Computed values

Within transition-state theory on rev-vdW-DF2//r2SCAN+rVV10, the reaction [S]* + Hf(NEtMe)4 → NEtMe* + [S]Hf(NEtMe)3* (Hf(NEtMe)4 = tetrakis(ethylmethylamido)hafnium) at a full inhibitor layer of butanethiol (bound by BuSH → C4H9* + S* + ½ H2; 2.7 per nm²) on clean W(110) (1.48 nm² supercell, gas pressure 10 Pa) (remark: not checked against measurements; an unconfirmed saddle; its electronic state is in doubt; the product can fall back, so it assumes a further step that takes 1 s; with estimated vibrations) is found to have a log10 of the net rate per site in s⁻¹, ignoring competing reactions (150 °C) of -16.2, a log10 of the net rate per site in s⁻¹, ignoring competing reactions (250 °C) of -17.0 and a log10 of the net rate per site in s⁻¹, ignoring competing reactions (350 °C) of -17.5.
The reaction O-[C4H12NSi]* + Ru(EtCp)2 → O-Ru(EtCp)* + [C4H12NSi]EtCp (Ru(EtCp)2 = bis(ethylcyclopentadienyl)ruthenium) at a full inhibitor layer of bis(dimethylamino)dimethylsilane (bound by SiMe2(NMe2)2 + H* → SiC4H12N* + C2H7N; 0.7 per nm²) on amorphous SiO<sub>2</sub> with a methylated surface, used as a model of SiOCH, having 2.8 Si-CH<sub>3</sub> and 1.4 OH per square nanometer (1.45 nm² supercell, gas pressure 10 Pa) was studied in transition-state theory on ωB97M-V//r2SCAN+rVV10 (remark: not checked against measurements; a higher saddle may lie on the way; from a constrained structure, not a true saddle; one patch of a glass that a learned potential made; the slab may have a lower form; with estimated vibrations), where its log10 of the net rate per site in s⁻¹, ignoring competing reactions (150 °C) equals -40.7, its log10 of the net rate per site in s⁻¹, ignoring competing reactions (250 °C) equals -32.7 and its log10 of the net rate per site in s⁻¹, ignoring competing reactions (350 °C) equals -27.5.
Within transition-state theory on optB88-vdW//r2SCAN+rVV10, the reaction C4H10N* + H* → BuNH2 at a full inhibitor layer of butylamine (bound by BuNH2 + OH* → C4H10N* + H2O; 4.2 per nm²) on amorphous HfO<sub>2</sub> with 6.7×10¹⁴ OH/cm² (surface cell area 1.19 nm²) (remark: r2SCAN+rVV10 missed its lab check on layers' densities and losses; one patch of a glass that a learned potential made) is found to have a log10 of the net rate per site in s⁻¹, ignoring competing reactions (150 °C) of 4.7, a log10 of the net rate per site in s⁻¹, ignoring competing reactions (250 °C) of 6.6, a log10 of the net rate per site in s⁻¹, ignoring competing reactions (350 °C) of 7.6 and a log10 of the net rate per site in s⁻¹, ignoring competing reactions (450 °C) of 8.3.
Within transition-state theory on optB88-vdW//r2SCAN+rVV10, the reaction O-H* + MoCl5 → O-MoCl4* + HCl at a full inhibitor layer of dichlorodimethylsilane (bound by SiMe2Cl2 + H* → SiC2H6Cl* + HCl; 3.6 per nm²), less one molecule per cell, on amorphous Al<sub>2</sub>O<sub>3</sub> with 7.2×10¹⁴ OH/cm² (1.11 nm² supercell, gas pressure 10 Pa) (remark: not checked against measurements; one patch of a glass that a learned potential made; the slab has a lower form; with estimated vibrations) is found to have a log10 of the net rate per site in s⁻¹, ignoring competing reactions (250 °C) of -4.9, a log10 of the net rate per site in s⁻¹, ignoring competing reactions (400 °C) of -4.0 and a log10 of the net rate per site in s⁻¹, ignoring competing reactions (550 °C) of -3.4.
Within transition-state theory on r2SCAN+rVV10, the reaction Hf(NMe2)4 → C8H23HfN4* + H* (by C-H scission; Hf(NMe2)4 = tetrakis(dimethylamido)hafnium) at a full inhibitor layer of 3-hexyne (bound by hexyne → C6H9* + ½ H2; 3.2 per nm²), less one molecule per cell, on clean Ru(0001) (1.57 nm² supercell, gas pressure 10 Pa) (remark: not checked against measurements; assumes that the H is carried off; with estimated vibrations) is found to have a log10 of the net rate per site in s⁻¹, ignoring competing reactions (150 °C) of -7.9, a log10 of the net rate per site in s⁻¹, ignoring competing reactions (250 °C) of -7.7 and a log10 of the net rate per site in s⁻¹, ignoring competing reactions (350 °C) of -7.5.
Within transition-state theory on rev-vdW-DF2//r2SCAN+rVV10, the reaction Mo(CO)6 → Mo(CO)5* + CO* at a full inhibitor layer of trimethoxy(phenyl)silane (bound by SiPh(OMe)3 → SiC9H13O3* + ½ H2; 1.3 per nm²) on clean Mo(110) (1.54 nm² supercell, gas pressure 10 Pa) (remark: not checked against measurements; from a constrained structure, not a true saddle; with estimated vibrations) is found to have a log10 of the net rate per site in s⁻¹, ignoring competing reactions (150 °C) of 4.2, a log10 of the net rate per site in s⁻¹, ignoring competing reactions (250 °C) of 4.2 and a log10 of the net rate per site in s⁻¹, ignoring competing reactions (350 °C) of 4.1.
Within transition-state theory on rev-vdW-DF2//r2SCAN+rVV10, the reaction Mo(PhEt)2 → Mo(PhEt)* + PhEt* (Mo(PhEt)2 = bis(ethylbenzene)molybdenum) at a full inhibitor layer of butylphosphonic acid (bound by BuPO3H2 → PC4H10O3* + ½ H2; 5.6 per nm²), less one molecule per cell, on clean (100) surface of TiN (1.78 nm² supercell, gas pressure 10 Pa) (remark: not checked against measurements; a structure isn't fully relaxed; a surface atom is drawn up, over an unknown barrier; from a constrained structure, not a true saddle; its electronic state is in doubt; the final products' energy is unknown; the top may be a constrained point on the way into the layer; with estimated vibrations) is found to have a log10 of the net rate per site in s⁻¹, ignoring competing reactions (150 °C) of -97.2, a log10 of the net rate per site in s⁻¹, ignoring competing reactions (250 °C) of -79.0 and a log10 of the net rate per site in s⁻¹, ignoring competing reactions (350 °C) of -66.6.
Within transition-state theory on rev-vdW-DF2//r2SCAN+rVV10, the reaction N-H* + MoCl5 → N-MoCl4* + HCl at a full inhibitor layer of acetic acid (bound by AcOH + NH2* → C2H3O2* + NH3; 4.3 per nm²) on amorphous Si<sub>3</sub>N<sub>4</sub> with 4.3 NH<sub>2</sub> and 4.3 NH per 100 Å² of surface (1.16 nm² supercell, gas pressure 10 Pa) (remark: not checked against measurements; a higher saddle may lie on the way; from a constrained structure, not a true saddle; its edge-sharing tetrahedra may be unusually reactive; one patch of a glass that a learned potential made; the by-product is still bonded; the slab has a lower form; with estimated vibrations) is found to have a log10 of the net rate per site in s⁻¹, ignoring competing reactions (250 °C) of -1.1, a log10 of the net rate per site in s⁻¹, ignoring competing reactions (400 °C) of -1.3 and a log10 of the net rate per site in s⁻¹, ignoring competing reactions (550 °C) of -1.4.